Computed values

copper indium oxide (CuInO<sub>2</sub>) (#33), at 8 GPa by GGA-PBE (remark: doubtful) → ΔH relative to P4mm -148.0 meV atom⁻¹
ScCoO<sub>3</sub> (#194), at 3 GPa by PW91 (remark: doubtful: it includes the strain energy of another functional's geometry) → ΔH relative to P4mm -318.4 meV atom⁻¹